DFT results

PBEsol run on BaSrZrTiO6 [F-43m], +4.5% uniaxial strain along [001], other dimensions held finished: energy relative to the unstrained cell = 23.19 meV/atom, uniaxial stress, positive in tension = 11.61 GPa
PET-MAD-S 1.6 (machine-learned potential) run on Ag3Al5 [Cm, #8], -2% isotropic strain within the (001) plane finished: energy relative to the unstrained cell = 6.025 meV/atom, mean in-plane stress, positive in tension = -3.100 GPa
PET-OMat-S (machine-learned potential) run on B4Ta3Ti [Pmm2, #25], +2.4% [001] uniaxial strain finished: energy relative to the unstrained cell = 8.970 meV/atom, uniaxial stress, positive in tension = 10.15 GPa
TM run on SrMgAg2In2 [P-3m1], +1% biaxial strain in the (0001) plane (remark: doubtful) finished: energy relative to the unstrained cell = 1.725 meV/atom
PBEsol run on cubic lanthanum aluminum oxide, +1% isotropic strain within the (001) plane finished: energy relative to the unstrained cell = 2.609 meV/atom, mean in-plane stress, positive in tension = 3.835 GPa
rVV10 run on C12H8AuN5O3 [C2], +0.75% biaxial strain in the (001) plane finished: energy relative to the unstrained cell = 0.125 meV/atom, mean in-plane stress, positive in tension = 0.323 GPa
r2SCAN run on monteponite (cadmium(II) oxide), +1.5% [001] uniaxial strain finished: energy relative to the unstrained cell = 1.214 meV/atom, uniaxial stress, positive in tension = 2.059 GPa
PBEsol run on Al2InN4Sc [P3m1, #156], -3% [0001] uniaxial strain finished: energy relative to the unstrained cell = 6.997 meV/atom, uniaxial stress, positive in tension = -5.436 GPa
HSE06 run on zinc-blende mercuric sulfide, +0.75% isotropic strain within the (001) plane (remark: doubtful: the k-mesh, or the interpolation on it, may be too coarse) finished: energy relative to the unstrained cell = 0.722 meV/atom, mean in-plane stress, positive in tension = 0.537 GPa
optB88-vdW run on BaCu2O2 [I41/amd], +3% biaxial strain in the (001) plane, other dimensions held finished: energy relative to the unstrained cell = 12.43 meV/atom, mean in-plane stress, positive in tension = 3.725 GPa
r2SCAN run on tricalcium tungstate [P21/c, #14], +0.5% isotropic strain within the (100) plane finished: energy relative to the unstrained cell = 0.378 meV/atom, mean in-plane stress, positive in tension = 1.213 GPa
PBEsol run on InGa4P3Sb2 [Imm2], +1.6% uniaxial strain along [001], other dimensions held finished: energy relative to the unstrained cell = 1.747 meV/atom, uniaxial stress, positive in tension = 1.570 GPa